{"formula": "dissociation of protonated C₃H₇NO₂ in water (C₃H₈NO₂⁺ ⇌ C₃H₇NO₂ + H⁺)", "case": "ligand, in any protonation state: β-alaninate", "xc": "r2SCAN-D4/SMD//B3LYP-D4 with no outer waters and a literature proton hydration energy", "remark": "the same calculation in ωB97M-V/SMD missed its lab check; the method's mean absolute error on like measurements is 3.4 log units", "−log₁₀ K_a (T = 25 °C)": 4.5}
{"formula": "Ru(C2H5)Cp(CO)2 adsorbed on Ru(10-15) precovered with 8.9 NH per nm²", "case": "1.69 nm² cell", "xc": "optB88-vdW//rev-vdW-DF2", "remark": "the same calculation in rev-vdW-DF2 missed its lab check on clean surfaces; it binds differently on the clean surface", "change in adsorption energy relative to the clean surface (positive = weaker binding) [eV]": 1.78}